Calculated properties

Crystal	Space group	System	Functional	Remark	Result
Rb3Pd9Ge4Si2	Cmcm	-	DFT-r2SCAN	-	average volume per atom 19.1 Å³/atom
Au4Ga3Sn3	P3m1	neutral missing Sn atom (V_Sn)	DFT-r2SCAN	-	total magnetic moment change ΔM upon vacancy formation 0.00 μ_B
PbGe53	F-43m	(1 1 1) surface plane	DFT-r2SCAN	may be polar	surface energy σ 1.13 J/m^2
HfGe24Si11O72	P222	-	DFT-r2SCAN	-	magnetic moment 0.00 Bohr magnetons per atom